Calculated properties

| compound | symmetry | case | functional | remark | result |
|---|---|---|---|---|---|
| tetragonal Mn₂PtGe | P4/mmm | - | HSE03 | - | wavenumber of the lowest-lying optical phonon at the Brillouin zone centre (negative if imaginary) 85.29 cm⁻¹ |
| BaPb2SnTe4 | P2/m | - | PBEsol | without LO-TO splitting | highest Γ-point phonon frequency 118 cm⁻¹ |
| monoclinic Sc₂InAlN₄ | Pm | +2% uniaxial strain parallel to [010] | DSH | - | calculated VBM–CBM gap 3.13 eV |
| tetragonal Ag₂CuTaTe₄ | P-42m | - | rev-vdW-DF2 | - | formation energy from the elements -0.23 eV/atom |
| Hf2TiAl | Fm-3m | - | PBEsol | - | atomic volume 18.7 Å^3/atom |
| Y3Se2SF3 | R32 | - | DSH+SOC | - | calculated VBM–CBM gap 2.81 eV |
| InFeF6 | P-1 | - | HSE06 | - | calculated VBM–CBM gap 5.11 eV |
| ZrIr5P | P4/mmm | - | r2SCAN | - | atomic volume 15.0 Å^3/atom |